Calculated properties

According to r²SCAN+rVV10, CuInSnSe4 (space group I-4) has a G of 19 GPa and an elastic modulus of 49 GPa.

At the r2SCAN level, Th2NiSi2 (space group C2/m) shows a G of 53 GPa and an elastic modulus of 138 GPa.

At the r2SCAN level, LiCdSb (space group P63mc) shows a G of 18 GPa and an elastic modulus of 47 GPa.

At the r2SCAN level, BaPtH6 (space group R-3m) shows a G of 10 GPa and an elastic modulus of 28 GPa.

At the r2SCAN level, Na3BeAlSi2O8 (space group P21212) shows a G of 52 GPa and an elastic modulus of 128 GPa.

At the r2SCAN level, V6IrSi (space group Pm-3) shows a G of 113 GPa and an elastic modulus of 291 GPa.

According to r2SCAN, BaSr2Sb2O8 (space group R-3m) has a G of 20 GPa and an elastic modulus of 55 GPa.

At the r2SCAN level, Mn5CuGa4 (space group P4/mmm) shows a G of 58 GPa and an elastic modulus of 146 GPa.

According to r²SCAN+U, KMnPO4 (space group P-1) has a G of 17 GPa and an elastic modulus of 44 GPa.

At the r²SCAN+U level, NaCu3F7 (space group C2/c) shows a G of 31 GPa and an elastic modulus of 81 GPa.

According to r²SCAN+rVV10, RbSbTe2 (space group R-3m) has a G of 17 GPa and an elastic modulus of 44 GPa.

According to r²SCAN+U, spinel MnFe2O4 has a G of 65 GPa and an elastic modulus of 173 GPa.

According to r²SCAN+rVV10, CaYBiSe4 (space group P2/m) has a G of 29 GPa and an elastic modulus of 72 GPa.

According to r²SCAN+rVV10, Ag2InGaTe4 (space group I-4) has a G of 15 GPa and an elastic modulus of 41 GPa.

At the r²SCAN+rVV10 level, Tl3BS3 (space group P21/m) shows a G of 9 GPa and an elastic modulus of 23 GPa.

At the r²SCAN+U+rVV10 level, FeTe3O7Cl (space group P21/c) shows a G of 22 GPa and an elastic modulus of 56 GPa.

According to r2SCAN, CsLuCdTe3 (space group Cmcm) has a G of 13 GPa and an elastic modulus of 32 GPa.

At the r2SCAN level, Pr3Rh2Sn2 (space group Pbcm) shows a G of 29 GPa and an elastic modulus of 77 GPa.

At the r2SCAN level, MoGe2 (space group Pnma) shows a G of 125 GPa and an elastic modulus of 301 GPa.

At the r2SCAN level, Al8SiO14 (space group Pmc21) shows a G of 74 GPa and an elastic modulus of 184 GPa.

According to r2SCAN, CrVS3 (space group P21/m) has a G of 45.7 GPa and an elastic modulus of 113 GPa.

According to r2SCAN, PbAl2Sb2O7 (space group R32) has a G of 25 GPa and an elastic modulus of 66 GPa.

At the r²SCAN+rVV10 level, CaCu2O2 (space group I41/amd) shows a G of 33 GPa and an elastic modulus of 89 GPa.

According to r2SCAN, Mn5Al2B2 (space group Cmce) has a G of 91 GPa and an elastic modulus of 219 GPa.

According to r2SCAN, Li6Sn2O7 (space group P-1) has a G of 58 GPa and an elastic modulus of 144 GPa.

At the r²SCAN+rVV10 level, Be4Te3Se (space group I-42m) shows a G of 46 GPa and an elastic modulus of 112 GPa.

According to r²SCAN+U, LuV2O6 (space group P-1) has a G of 68 GPa and an elastic modulus of 168 GPa.

At the r2SCAN level, Sc5CS4 (space group C2/m) shows a G of 76 GPa and an elastic modulus of 184 GPa.

At the r2SCAN level, K2CuVS4 (space group Fddd) shows a G of 12 GPa and an elastic modulus of 32 GPa.

According to r2SCAN, SrFe2Ge2 (space group C2/m) has a G of 48 GPa and an elastic modulus of 116 GPa.

At the r2SCAN level, YMn2B6 (space group Immm) shows a G of 179 GPa and an elastic modulus of 416 GPa.

According to PBEsol, PrCo2In (space group Pmma) has a G of 34 GPa and an elastic modulus of 90 GPa.